Calculated properties

According to r²SCAN, Ge on Si's site next to a vacancy of N in β-Si3N4 (P63/m) (charge -3, on the N site with 3 Si at 1.73 to 1.74 Å) (remark: such values missed their lab check; the frozen core may make Si's shifts 10 to 20% too large) has a Si 2p binding-energy shift from the defect-free crystal in the initial-state approximation (average of 2 atoms 2.3 Å from the defect center) of -2.49 eV, a Si 2p initial-state CLS (binding-energy scale, perfect-crystal reference) of one atom at a distance of 3.0 Å from the defect centre of -1.94 eV, a Si 2p initial-state CLS (binding-energy scale, perfect-crystal reference) of one atom at a distance of 3.1 Å from the defect centre of -1.95 eV, a Si 2p initial-state CLS (binding-energy scale, perfect-crystal reference) of one atom at a distance of 3.2 Å from the defect centre of -2.18 eV and a Si 2p initial-state CLS (binding-energy scale, perfect-crystal reference) of one atom at a distance of 3.8 Å from the defect centre of -2.08 eV.

At the r²SCAN level, a fluorine–zinc defect pair (F_i–Zn_Si) in Si (in the q = -1 charge state) (remark: such values missed their lab check; one k-point can split like atoms by about 0.3 eV; the frozen core may make Si's shifts 10 to 20% too large) shows an initial-state chemical shift of the silicon 2p binding energy, referenced to the perfect lattice, for the atom with the higher value of 2 distinct kinds lying 3.8 Å from the centre of the defect of -0.22 eV, a Si 2p initial-state CLS (binding-energy scale, perfect-crystal reference) of one atom at a distance of 4.0 Å from the defect centre of -0.35 eV, a Si 2p binding-energy shift from the defect-free crystal in the initial-state approximation (average of 2 atoms 4.1 Å from the defect center) of -0.42 eV, a Si 2p initial-state CLS (binding-energy scale, perfect-crystal reference) of one atom at a distance of 4.2 Å from the defect centre of -0.39 eV and a Si 2p binding-energy shift from the defect-free crystal in the initial-state approximation (average of 2 atoms 4.3 Å from the defect center) of -0.15 eV.

At the r²SCAN level, Ga on Si's site next to S on O's site in alpha-quartz SiO2 (P3221) (charge +1) (remark: such values missed their lab check) shows an initial-state ΔE_B(Si 2p), defective minus perfect crystal, for a single atom 3.2 Å from the defect centre (lower signed value of 2 site types there) of 0.36 eV, an initial-state chemical shift of the silicon 2p binding energy, referenced to the perfect lattice, for the atom with the higher value of 2 distinct kinds lying 3.2 Å from the centre of the defect of 1.32 eV, an O 1s initial-state CLS (binding-energy scale, perfect-crystal reference) of one atom at a distance of 3.3 Å from the defect centre of 0.63 eV, an O 1s initial-state CLS (binding-energy scale, perfect-crystal reference) of one atom at a distance of 3.4 Å from the defect centre of 1.27 eV, a Si 2p initial-state CLS (binding-energy scale, perfect-crystal reference) of one atom at a distance of 3.7 Å from the defect centre of 1.66 eV and an initial-state ΔE_B(O 1s), defective minus perfect crystal, for a single atom 4.0 Å from the defect centre (lower signed value of 2 site types there) of 1.10 eV.

According to r²SCAN, N on O's site next to N on O's site in Si2N2O (Cmc21) (charge 0) (remark: such values missed their lab check; the frozen core may make Si's shifts 10 to 20% too large) has a Si 2p binding-energy shift from the defect-free crystal in the initial-state approximation (average of 2 atoms 1.8 Å from the defect center) of -0.28 eV, a Si 2p binding-energy shift from the defect-free crystal in the initial-state approximation (average of 2 atoms 2.6 Å from the defect center) of -0.20 eV, a Si 2p initial-state CLS (binding-energy scale, perfect-crystal reference) of one atom at a distance of 3.7 Å from the defect centre of -0.32 eV and a Si 2p initial-state CLS (binding-energy scale, perfect-crystal reference) of one atom at a distance of 3.8 Å from the defect centre of -0.29 eV.